Computed values

| formula | space group | system | theory | result |
|---|---|---|---|---|
| W4Re | C2/m | (100) surface, 12.9 Å film | GGA-PBE | density of states within about 0.2 eV of the Fermi energy 0.777 states/eV per atom |
| orthorhombic TiMo$_2$TaS$_8$ | Pmm2 | neutral S vacancy (V$_\text{S}$) (next to 2 Mo and 1 Ti), 24-atom supercell, elemental reference states | PBE+D3(BJ) | formation energy E$_f$ 2.61 eV |
| rhombohedral ordered InP$_{0.5}$Sb$_{0.5}$ | R-3m | - | SevenNet-l3i5 (machine-learned potential) | V/N 25.0 Å³ per atom |
| NaYAgIn | - | film, in (110) orientation,, around 8 Å in thickness | r²SCAN | work function Φ 3.38 eV |